PtRuW2 (space group Pmmm); r2SCAN; compression modulus 316 GPa
Nb5Si3 (space group I4/mcm), -1.5% uniaxial strain along [100]; r2SCAN; cell length c 11.94 Å; density 7.130 g/cm3; mean nearest-neighbour distance 2.554 Å; minimum distance from Si to its nearest neighbors 2.383 Å; largest Si–ligand distance in the first coordination shell 2.984 Å; average lateral strain 0.352 %; vs measured: unstrained Nb5Si3 (I4/mcm): density 7.16 g/cm³; unstrained Nb5Si3 (α, tetragonal, Cr5B3 type, I4/mcm): a = 6.57, c = 11.884 Å
K2O, sheet, on the lattice of Tl2O; r2SCAN (remark: without LO-TO splitting); maximum zone-center phonon frequency (no LO-TO splitting) 424 1/cm
VMo2 (space group P21/m); r2SCAN (remark: doubtful: two programs disagree under PBEsol); RI at 589 nm 3.729; optical extinction coefficient at a wavelength of 589 nm 3.907; optical extinction coefficient at a wavelength of 193 nm 3.054
2H-YCuO2 (space group P63/mmc), -1.5% biaxial strain in the (0001) plane; r2SCAN; median optical transition energy 6.883 eV; E(ε) − E(0) 4.725 meV per atom; avg. in-plane stress (+ = tension) -3.096 GPa
ZnIn2SiO4 (space group C2/m); MACE-MPA-0 (machine-learned potential); modulus of rigidity (Hill average) 45.44 GPa; E_Hill 121.1 GPa; ν_VRH 0.332; polycrystalline longitudinal elastic wave velocity v_l 5.376 km/s; polycrystalline transverse sound velocity 2.696 km/s; θ_D^el 384.4 K
CsNbO3 (space group R3m); vdW-DF-cx; electron band mass 1.69 m0
Mg6Ca3Sb2NAs3 (space group P31m); BEEF-vdW; volume 24.8 Å3/atom
Al2NiCo (space group Fm-3m); AM05; magnetic moment 0.00 μB per atom
Ga3In3PSb5 (space group Pmm2), ε_biax = -1.2% in the (001) plane; PBEsol; volume 23.3 Å3/atom
Mo2TaS5Te (space group P3m1); vdW-DF2; volume 21.8 Å3/atom
IrMnHfGe (space group F-43m), at the lattice parameters of TiMnIrGe; MACE-MPA-0+D3(BJ) (machine-learned potential); modulus of rigidity (Hill average) 108.2 GPa; E_Hill 288.1 GPa; C11 371.9 GPa; C12 241.5 GPa; C44 151.9 GPa; ν_VRH 0.332
ZrMo2O8 (space group P-3m1); vdW-DF-C09; orientationally averaged effective hole mass (harmonic average) 4.180 m0
C2I4 (space group P21/c), under 2 GPa; B1WC; calculated E_g 3.38 eV
Sn2Mn2Lu (space group I4/mmm); LAK (remark: not the ground state); magnetic moment 1.56 μB per atom
Bi2CaSr2 (space group Cmc21); SevenNet-0 (machine-learned potential); lowest optical-branch frequency at the BZ center (negative for an imaginary mode) 35.23 1/cm